First-principles data

We ran r2SCAN ΔSCF on r2SCAN+rVV10 geometries on a C atom (in a molecule with no bond to the surface; bonded to 3 H and C; C-C 1.53 Å; one of 2 alike) of intact adsorbed Zr(NEtMe)4 on OH-terminated amorphous SiO2 (4.1 OH nm⁻²) (coverage 0.69 per nm²) (remark: its lab check passed, but had no case like this; one small patch, and a learned potential made the glass; the surface is metastable, as it has a lower form; at best metastable, as a reacted form is lower) and found that its BE(C 1s) relative to E_vac of the surface prior to adsorption (single-line experimental calibration) is 290.63 eV.
We ran PBEsol ΔSCF on r2SCAN+rVV10 geometries on a C atom (in C4F5; bonded to 2 C and F; C-C 1.33 to 1.43 Å, C-F 1.37 Å) of reacted hexafluorobutadiene (split into C4F5 (on N) and F (on Si)) on a-Si3N4 with 4.3 NH2/nm² and 4.3 NH/nm² (coverage 0.86 per nm²) (remark: its lab check passed, but had no case like this; one small patch, and a learned potential made the glass; the surface is metastable, as it has a lower form; other products may be lower; less sure, as electrons probably drifted into a level that the hole pulls down) and found that its BE(C 1s) relative to E_vac of the surface prior to adsorption (single-line experimental calibration) is 291.40 eV.
When a C atom (bonded to 2 H, C and Zn, and to Mo of the surface) of intact adsorbed ZnEt2 on 0.5 ML O(3-fold hollow)/Mo(110)-(2×1) (coverage 0.89 per nm²) is calculated with r2SCAN ΔSCF on r2SCAN+rVV10 geometries (remark: its lab check passed, but had no case like this; at best metastable, as a reacted form is lower), the Fermi-referenced C 1s XPS binding energy calibrated to a single measured peak is 283.29 eV.
When a C atom (bonded to 3 H and N; one of 6 alike) of intact adsorbed HfCp(NMe2)3 on pristine (001) facet of C54-type TiSi2 (coverage 0.64 per nm²) is calculated with PBEsol ΔSCF on r2SCAN+rVV10 geometries (remark: its lab check passed, but had no case like this; the thin slab distorts; the surface is metastable, as it has a lower form; partly dissociated, with a bond stretched by over 18%; the hole is probably overscreened in this small cell; a charge-transfer final state, so the main line may lie higher), the Fermi-referenced C 1s XPS binding energy calibrated to a single measured peak is 285.98 eV.
When a C atom (in C2H6ClSi; bonded to 3 H and Si, and to Ru of the surface) of reacted SiMe2Cl2 (split into C2H6ClSi (on Ru) and Cl (on Ru)) on pristine ruthenium (0001) substrate (coverage 0.99 per nm²) is calculated with RPBE ΔSCF on r2SCAN+rVV10 geometries (remark: its lab check passed, but had no case like this; other products may be lower), the Fermi-referenced C 1s XPS binding energy calibrated to a single measured peak is 283.72 eV.
When a C atom (bonded to O and Mo, and to Ni of the surface) of intact adsorbed Mo(CO)6 on bare NiSi(010), in the setting Pnma, whose b is the shortest axis (coverage 0.89 per nm²) is calculated with PBEsol ΔSCF on r2SCAN+rVV10 geometries (remark: its lab check passed, but had no case like this; the thin slab distorts; the surface is metastable, as it has a lower form; at best metastable, as a reacted form is lower; a bond of the surface opens), the Fermi-referenced C 1s XPS binding energy calibrated to a single measured peak is 285.48 eV.
We ran PBEsol ΔSCF on r2SCAN+rVV10 geometries on a C atom (in C2H4O2; bonded to 2 O and C, and to Si of the surface) of reacted acetic acid (inserted into a surface Si-Si bond) on OH- and H-passivated Si(100)-2×1 (one of each per dimer, OH lining one side of the row and H the other) (coverage 0.85 per nm²) (remark: other products may be lower) and found that its BE(C 1s) relative to E_vac of the surface prior to adsorption (single-line experimental calibration) is 291.74 eV.
When a C atom (bonded to 2 H, C and In) of gaseous (3-dimethylaminopropyl)dimethylindium (InMe2(dmp)) (isolated molecule) is calculated with PBEsol ΔSCF on r2SCAN+rVV10 geometries (remark: its lab check passed, but lacked some of these elements), the C 1s BE (vs. E_vac, one-point calibration to experiment) is 288.95 eV and the C 1s core-level shift with respect to C bound to 4 H atoms in gaseous CH4 is -1.89 eV.
We ran RPBE ΔSCF on r2SCAN+rVV10 geometries on a C atom (bonded to 2 O and C, and to Rh of the surface) of intact adsorbed CF3COOH on pristine rhodium (111) substrate (coverage 1.01 per nm²) (remark: its lab check passed, but had no case like this) and found that its Fermi-referenced C 1s XPS binding energy calibrated to a single measured peak is 286.32 eV.
We ran PBEsol ΔSCF on r2SCAN+rVV10 geometries on a C atom (in C8H10O2Ru; bonded to O and Ru, and to 3 W of the surface; C-O 1.31 Å, C-Ru 2.03 Å, C-surface W 2.19 to 2.33 Å) of reacted tricarbonyl(2,3-dimethylbutadiene)ruthenium (split into C8H10O2Ru (on W) and CO (on W)) on pristine tungsten (110) substrate (coverage 0.88 per nm²) (remark: its lab check passed, but had no case like this; other products may be lower) and found that its Fermi-referenced C 1s XPS binding energy calibrated to a single measured peak is 285.09 eV.
When a C atom (bonded to 3 H and C) of gaseous butanol (BuOH) (isolated molecule) is calculated with HSE06 ΔSCF on r2SCAN+rVV10 geometries, the C 1s BE (vs. E_vac, one-point calibration to experiment) is 290.44 eV and the C 1s core-level shift with respect to C bound to 4 H atoms in gaseous CH4 is -0.40 eV.
When a C atom (bonded to 3 H and Al; C-Al 1.99 Å) of intact adsorbed AlMe3 on OH-terminated amorphous HfO2 (6.7 OH nm⁻²) (coverage 0.84 per nm²) is calculated with PBEsol ΔSCF on r2SCAN+rVV10 geometries (remark: its lab check passed, but had no case like this; one small patch, and a learned potential made the glass; a bond of the surface opens), the BE(C 1s) relative to E_vac of the surface prior to adsorption (single-line experimental calibration) is 288.04 eV.
When a C atom (bonded to 3 H and N) of intact adsorbed MeNH2 on clean RuAl(110) (coverage 1.00 per nm²) is calculated with PBEsol ΔSCF on r2SCAN+rVV10 geometries (remark: its lab check passed, but had no case like this), the Fermi-referenced C 1s XPS binding energy calibrated to a single measured peak is 285.91 eV.
When a C atom (in C2H6N; bonded to 3 H and N; one of 2 alike) of the adsorbed product of the step HfCp(NMe2)3 → Hf(C5H5)(NMe2)2* + NMe2* on clean TiN(100) (coverage 0.86 per nm²) is calculated with r2SCAN ΔSCF on r2SCAN+rVV10 geometries (remark: its lab check passed, but had no case like this; the program warned about the relaxation's electronic state; the product may have lower forms; the hole is probably overscreened in this small cell), the Fermi-referenced C 1s XPS binding energy calibrated to a single measured peak is 286.24 eV.
We ran r2SCAN ΔSCF on r2SCAN+rVV10 geometries on a C atom (bonded to 2 H and 2 C) of gaseous N,N-dimethylpropylamine (NMe2Pr) (isolated molecule) and found that its C 1s BE (vs. E_vac, one-point calibration to experiment) is 290.46 eV, its C 1s core-level shift with respect to C bound to 4 H atoms in gaseous CH4 is -0.38 eV, its C 1s CLS in the initial-state approximation, relative to C bonded to 4 H in an isolated CH4 molecule is 0.42 eV and its final-state effect on the C 1s core-electron binding energy shift from C bonded to 4 H in gaseous CH4 is -0.80 eV.
When a C atom (in C6H16NSi; bonded to H, 2 C and N; one of 2 alike) of reacted SiH3(NiPr2) (split into C6H16NSi (on Ga and O) and H (on Zn)) on bare amorphous InGaZnO4 (coverage 0.86 per nm²) is calculated with r2SCAN ΔSCF on r2SCAN+rVV10 geometries (remark: its lab check passed, but had no case like this; one small patch, and a learned potential made the glass; other products may be lower), the BE(C 1s) relative to E_vac of the surface prior to adsorption (single-line experimental calibration) is 292.07 eV.